Calculated properties

CsCl-type RhIn, after r2SCAN structural relaxation; HSE06 hybrid DFT (remark: the lattice has imaginary phonons at 295 K in one or more functionals); vF (Fermi-surface average) 8.96 ×10⁵ m/s
dissociative electron attachment to gas-phase IrCl3(NH2) producing IrCl3⁻ and NH2; CCSD(T)//ωB97X-D3(BJ) (remark: not checked against measurements; a ground state's spin is unsure); reaction threshold energy from thermochemistry at 0 K -0.80 eV
gaseous ScH2, name: scandium dihydride; ωB97M-V//ωB97X-D3(BJ); Sc 4s character of the orbital vacated on vertical ionization 41 %; Sc 3d character of the orbital vacated on vertical ionization 40 %; portion of the vertically ionised orbital falling outside the shells occupied in the free atoms 19 %; root-mean-square (RMS) radius of the orbital from which the electron is removed in vertical ionization 1.6 Å
InGaZnO4 quenched into the amorphous state at 3 K ps⁻¹, O atom (bonded to 1 In, 2 Ga and 1 Zn; 3.19 Å from the defect) at an O vacancy holding one H (charge +1; as H on metal; the missing O was bonded to 2 Ga and 2 Zn; nearest metals Zn at 1.6 Å, Zn at 2.2 Å, Ga at 2.3 Å, Ga at 2.6 Å and Ga at 3.5 Å); HSE06 on r²SCAN geometries (remark: such values missed their lab check; a learned potential made the glass); ¹⁷O C_Q -1.80 MHz
single Rh adatom on bare bixbyite In2O3(111), adsorbate–surface reactions permitted; HSE06+D3(BJ)//r²SCAN+rVV10 (remark: the same calculation in r2SCAN+rVV10 missed its lab check; it reacts with the surface, and a lower structure may well be missing); adatom adsorption energy vs. free atom, sign chosen so that positive means bound 2.42 eV
F_O defect in a-In-Zn-O (In/Zn = 1/5), former O site (4 × Zn, originally 1.96, 1.99, 2.01, 2.09 Å), EF at CB edge, vs. 1/2 F2 and 1/2 O2; r2SCAN meta-GGA (remark: a learned potential made the glass; not checked against measurements; one site in one model; in a larger cell the conduction band may take its electrons; includes a lasting rearrangement of the glass); E_form, charge state -1 1.04 eV
non-crystalline SiO2, one HF molecule, diffusion bottleneck of a single cell, in an Si7O7 ring, centered 2.22 Å from the closest atom of the guest-free glass, closest contact d(H–O) = 1.51 Å; r²SCAN+rVV10 (remark: not checked against measurements; a learned potential made the glass; one of the path's saddles is unconfirmed, so the barrier may be too low); activation energy of permeability (peak of the lowest-barrier path across the glass, gas-phase reference) 0.04 eV; activation energy for diffusion, from the most stable site to the top of the easiest path through the glass 0.56 eV; ZPE correction to the activation energy of permeation 0.08 eV
bare Ru(0001) surface, reaction Ru(dmbd)(CO)3 → C9H9O3Ru* + H* (by C-H scission; Ru(dmbd)(CO)3 = tricarbonyl(2,3-dimethylbutadiene)ruthenium) at a full inhibitor layer of acetic acid (bound by AcOH → C2H3O2* + ½ H2; 7.6 per nm²), less one molecule per cell,, 1.57 nm² supercell, gas pressure 10 Pa; transition-state theory on rev-vdW-DF2//r²SCAN+rVV10 (remark: not checked against measurements; a product has no bond to the surface, and might desorb; with estimated vibrations); log10(k_−1/s⁻¹) for the reverse step at 250 °C 2.1
amorphous phase of In-Ga-Zn-O with 2:1:1 cation stoichiometry, Zn atom (bonded to 4 O at 1.95 to 2.06 Å), pristine, quenched model 3; r²SCAN with semicore states (remark: such values missed their lab check; a learned potential made the glass); ⁶⁷Zn NMR quadrupolar coupling parameter C_Q -21.0 MHz
bare Pt(111), one impact of a neutral 6.8 eV Xe atom, incident at 45° from the normal, on a line that passes 0.97 Å from Pt at the top and 1.34 Å from Pt at the top, slab at 0 K; r²SCAN molecular dynamics (remark: not checked against measurements; one trajectory, not a mean); kinetic energy of the scattered Xe 3.85 eV; E_out/Ein for reflected Xe 56.6 %; exit angle of the scattered Xe from the surface normal 52 degrees; angle between the incoming and outgoing velocity vectors of the reflected xenon 84 degrees
the gas-phase dissociation GeClI3 → GeClI2 + I; r²SCAN-D4//ωB97X-D3(BJ) (remark: not checked against measurements); bond dissociation energy (BDE) at 0 K 2.24 eV
gaseous SnFI2, name: fluorodiiodotin; PBE0-D3(BJ)//ωB97X-D3(BJ) (remark: not checked against measurements; probably a little low, as the bonds to iodine come out too short); vertical electron affinity 3.14 eV; VDE (anion) 4.01 eV